Q: What does HSE give for the silicon vacancy (V_Si) in zircon-type ZrSiO4 (charge state 0, total spin 1, approximate point group C1) (remark: such values missed their lab check; a lower, rearranged state exists; the state is in doubt; not corrected for spin contamination)?
A: The D_SS is 55735 MHz and the magnitude of the zero-field splitting parameter E (spin-spin contribution only) is 279 MHz.

Task: estimate the PBEsol on HSE06 geometries result for a pair made of an aluminum-on-silicon substitution and an aluminum-on-silicon substitution (Al_Si–Al_Si) in 4H-SiC (4H, charge 0, S = 1, kk configuration (both on quasi-cubic Si sites), approximately Cs symmetry) (remark: such values missed their lab check; the ground state is unsure; probably depends on the cell's size; not corrected for spin contamination; values under 150 MHz may be the supercell's).
Answer: D_SS 1059 MHz and magnitude of the zero-field splitting parameter E (spin-spin contribution only) 56 MHz

Task: estimate the r2SCAN on HSE06 geometries result for a vacancy of Si next to interstitial Li in diamond cubic Si in Fd-3m (charge +1, spin 1, about C3v symmetry) (remark: such values missed their lab check; not corrected for spin contamination).
Answer: D_SS 1267 MHz and magnitude of the zero-field splitting parameter E (spin-spin contribution only) 0.00 MHz

Task: estimate the DD-PBE0 on HSE06 geometries result for O on P's site next to a vacancy of Ga in zinc-blende GaP in F-43m (charge 0, spin 1, about C3v symmetry) (remark: such values missed their lab check; not corrected for spin contamination).
Answer: D_SS 764 MHz and magnitude of the zero-field splitting parameter E (spin-spin contribution only) 0.00 MHz

Task: estimate the PBEsol on HSE06 geometries result for a pair made of a zinc-on-aluminum substitution and a nitrogen-on-oxygen substitution (Zn_Al–N_O) in α-Al2O3 (charge state 0, total spin 1, approximate point group C1) (remark: such values missed their lab check; not corrected for spin contamination).
Answer: D_SS 30372 MHz and magnitude of the zero-field splitting parameter E (spin-spin contribution only) 545 MHz